Computed values

Compound; Space group; Case; Functional; Highest power factor over relaxation time (with a coefficient of at least 100 microvolt per K, 300 K) [×10¹⁰ W/(m K² s)]
hexagonal BaHfSi3O9; P-6c2; n-type conduction; r2SCAN with spin–orbit coupling; 3.4